{"compound": "Mg3Rh2Al", "space_group": "Fd-3m, #227", "method": "r²SCAN", "average volume per atom [Å^3/atom]": 16.7}
{"compound": "GaAl2As3", "space_group": "Cc, #9", "method": "HSE", "calculated direct gap E_g^dir [eV]": 2.42, "calculated band gap in the presence of spin-orbit coupling [eV]": 1.95}
{"compound": "ordered SiTe0.25S0.75", "space_group": "P-1, #2", "method": "r2SCAN+D4", "net spin moment [Bohr magnetons per atom]": 0.00}
{"compound": "TaV", "space_group": "Cmmm, #65", "system": "(0 1 0) surface", "method": "r²SCAN", "electron work function [eV]": 4.67}
{"compound": "LHO pyrochlore", "system": "(1 1 1) surface", "method": "r²SCAN", "remark": "may be polar", "surface energy [J m⁻²]": 1.57}
{"compound": "cobalt(II) metasilicate orthopyroxene", "method": "r²SCAN", "incompressibility [GPa]": 106}
{"compound": "AsTeS5", "space_group": "P1, #1", "method": "HSE", "calculated direct gap E_g^dir [eV]": 2.34, "calculated band gap in the presence of spin-orbit coupling [eV]": 2.26}
{"compound": "Ag2HgGeTeSe3", "space_group": "P1, #1", "system": "(1 0 1) surface", "method": "r²SCAN", "surface energy [J m⁻²]": 0.21}
{"compound": "Ag2ZnGaF7", "space_group": "Imma, #74", "method": "DD-RSH-CAM with spin-orbit coupling", "calculated E_g [eV]": 6.78}
{"compound": "HfSe2S", "space_group": "P21/m, #11", "method": "r2SCAN+rVV10", "crystal density [g cm⁻³]": 6.86, "energy above the convex hull of competing phases [meV atom⁻¹]": -6, "E_coh [eV/atom]": 5.06}
{"compound": "Ni12SiAs3", "space_group": "P4/mmm, #123", "method": "r²SCAN", "remark": "the magnetic order is undecided", "net spin moment [Bohr magnetons per atom]": 0.06}
{"compound": "Mn3Fe3Ga2", "space_group": "P-4m2, #115", "system": "(1 1 3) surface", "method": "r²SCAN", "electron work function [eV]": 4.44}